Computed values

[PBE+U] VFeF₆ in P4₂/mcm: lattice constant a = 4.696 angstrom, cell length c = 8.080 angstrom
[rVV10] FeCo₂ in P3̄m1: calculated band gap = 0.0 eV
[GW (G₀W₀@LDA)] zinc-blende boron monophosphide in F4̄3m: calculated band gap = 2.0 eV; vs expt.: band gap 2.02 eV (zinc blende, single crystal, 298 K, indirect, photo-emf at Au contact)
[DFT (LDA)] HfTaNb₂N₄ in Pmm2, (001)-plane biaxial strain: -1% (remark: doubtful): ΔE vs. the undeformed cell = 4.645 meV per atom
[PET-OMAD-S (machine-learned potential)] ScInAlN₃ in Cm: formation enthalpy = -1.1 eV per atom
[DFT-PBE] CuCo2Ni in P3m1 (remark: doubtful: it includes the strain energy of another functional's geometry): formation enthalpy = 0.1 eV per atom
[rVV10] PtSSe in Cm: average volume per atom = 20 A^3/atom
[DFT-PBE] ordered K₀.₇₅Na₀.₂₅LiS in P4̄3m (remark: doubtful): reciprocal of the direction-averaged inverse hole effective mass = 1.696 m₀
[AM05] iron(III) oxychloride (FeOCl), ultrathin sheet (remark: not the ground state): density of states within about 0.2 eV of the Fermi energy = 1.010 states/eV per atom, spin polarisation near the Fermi level = -48.22 %, maximum atom-resolved spin moment = 3.385 μ_B
[r²SCAN0] GaTiTaO₆ in P4₂nm, under 2.5 GPa: calculated minimum direct band gap = 4.547 eV
[DFT (LDA)] PtPdCo₂ in Pmmm: magnetization M = 1.1 μB/atom
[DFT-PBEsol] CdHgSTe in R3m, at 0.5 GPa: ΔV/V_0 = -1.023 %
[DFT-PBE] ordered MgSe₀.₄Te₀.₆ in Cm: density = 3.525 g/cm3, mean nearest-neighbour distance = 2.665 angstrom, lattice constant a = 14.79 angstrom, cell parameter along the b axis = 4.456 angstrom, cell length c = 10.91 angstrom, β (conventional cell) = 119.8 degrees
[PBE+U] Ba₃NbV₂O₉ in P1: lattice constant a = 5.811 angstrom, cell parameter along the b axis = 5.817 angstrom, cell length c = 14.34 angstrom
[DFT-PBEsol] CrNbAs2Cl2 in P2/m: average nearest-neighbor distance at the 6-coordinate Cr site = 2.413 angstrom
[DFT-r2SCAN] CoNiB₂ in P2₁/m, uniaxial strain ∥ [001]: -2.4% (remark: doubtful: the average over energy may be far from the value at the Fermi level itself, and can even change the other way): density of states within about 0.2 eV of the Fermi energy = 0.426 states/eV per atom